With DFT (r2SCAN), we obtain for ZnNa2GeO4 in No. 7 a K0 of 78 GPa.
With DFT (r2SCAN), we obtain for the (110) surface of Fe2MnGa in Immm a work function φ of 4.0 eV.
With hybrid DFT (HSE06), we obtain for AlMg2AgSe4 in No. 121 a calculated VBM–CBM gap of 2.9 eV.
With DFT (r2SCAN), we obtain for AlCo2Fe2(0001) in No. 166 a surface energy per unit area of 2.7 J/m2.